Simulation summary

## scandium triiodide (space group P63/mmc, hexagonal)
r2SCAN+rVV10, averaged at 300 K results
average effective mass of holes: 0.96 mₑ

## ordered Ge0.5Si0.5 (space group P63mc, hexagonal)
r2SCAN+rVV10, averaged at 300 K results
average effective mass of holes: 0.41 mₑ

## La3Zn2Sb3O14 (space group R-3m)
r2SCAN, averaged at 300 K results
average effective mass of holes: 1.66 mₑ

## BaYCuTe3 (space group Cmcm)
r2SCAN, averaged at 300 K results
average effective mass of holes: 0.524 mₑ

## CdTl2GeTe4 (space group I-42m, tetragonal)
r2SCAN+rVV10, averaged at 300 K results
average effective mass of holes: 0.45 mₑ

## CrSrTe2 (space group Cmcm, orthorhombic)
r2SCAN+rVV10, averaged at 300 K results
average effective mass of holes: 0.45 mₑ

## Cd2P3Cl (space group C2/c, monoclinic)
a calculation of effective masses (r2SCAN on HSE06's structure, without spin-orbit coupling) results
average effective mass of holes: 0.60 mₑ
conduction-band density of states effective mass: 0.61 mₑ
minimum directional electron effective mass: 0.31 mₑ
heaviest principal electron mass: 0.54 mₑ
vertical energy gap from the conduction band edge to the next band up: 1.29 eV
hole DOS mass: 0.91 mₑ

## Ca2InNbO6 (space group P21/c)
r2SCAN, averaged at 300 K results
average effective mass of holes: 4.56 mₑ

## TiPtTl2Se4 (space group I4/mcm, tetragonal)
r2SCAN+rVV10, averaged at 300 K results
average effective mass of holes: 0.637 mₑ

## trigonal GST-147
r2SCAN+D4, averaged at 300 K results
average effective mass of holes: 0.14 mₑ
lab value: hole mass = 0.46 m_e (conductivity mass, strongly degenerate p-type)

## GaSeBr (space group Pnma, orthorhombic)
r2SCAN+rVV10, averaged at 300 K results
average effective mass of holes: 1.36 mₑ

## chalcopyrite BeGeAs2
a calculation of effective masses (r2SCAN on HSE06's structure, without spin-orbit coupling) results
average effective mass of holes: 0.32 mₑ
conduction-band density of states effective mass: 0.55 mₑ
minimum directional electron effective mass: 0.30 mₑ
heaviest principal electron mass: 0.61 mₑ
vertical energy gap from the conduction band edge to the next band up: 0.17 eV
hole DOS mass: 0.91 mₑ

## InScS2Cl2 (space group Pmmn, orthorhombic)
r2SCAN, averaged at 300 K results
average effective mass of holes: 0.89 mₑ

## stannous oxide (space group Iba2, orthorhombic)
r2SCAN+rVV10, averaged at 300 K results
average effective mass of holes: 0.77 mₑ

## lutetium oxysulfide (space group P-3m1, trigonal)
r2SCAN, averaged at 300 K results
average effective mass of holes: 0.98 mₑ